KAgReBr3Cl3 (space group P1) by TM (remark: doubtful: it includes the strain energy of another functional's geometry) => enthalpy of formation -0.85 eV/atom
In2AlAs2Sb (space group I-4m2) by SCAN+rVV10 (remark: doubtful: it includes the strain energy of another functional's geometry) => enthalpy of formation -0.29 eV/atom